crystal; symmetry; theory; result
monoclinic Ca3Zn3Ga; C2/m; DFT-r2SCAN; "field gradient Vzz (Ga) 5.90 ×10²¹ V/m²; field gradient's asymmetry (Ga) 0.09; quadrupole coupling size (Ga) 24.4 MHz; highest NQR line (Ga) 12.2 MHz"
rhombohedral Na2Pd3In; R-3m; DFT-r2SCAN; "field gradient Vzz (Na) -0.04 ×10²¹ V/m²; field gradient Vzz (Pd) -8.34 ×10²¹ V/m²; field gradient's asymmetry (Pd) 0.52; quadrupole coupling size (Pd) 133 MHz; highest NQR line (Pd) 38.1 MHz; field gradient Vzz (In) -20.7 ×10²¹ V/m²"